Computed values

1. AlN, substitutional Ge impurity at the N site, charge 0, spin 1/2, about C1 symmetry, nucleus: Al with 3 N at 1.85 to 1.89 Å and 1 Ge at 2.27 Å, 2.27 Å from the atom with the most spin: r²SCAN on HSE06 geometries quadrupole coupling eQVzz/h of ²⁷Al 4.85 MHz, net spin on the atom (in its Voronoi cell) 0.092 electrons
2. sapphire (Al2O3), interstitial H neighboring a vacancy on the O sublattice, charge 0, spin 1/2, about C1 symmetry, nucleus: Al with 5 O at 1.85 to 2.07 Å, 2.72 Å from the atom with the most spin: PBEsol on HSE06 geometries (remark: this charge is never the stable one) quadrupole coupling eQVzz/h of ²⁷Al 4.23 MHz, net spin on the atom (in its Voronoi cell) 0.143 electrons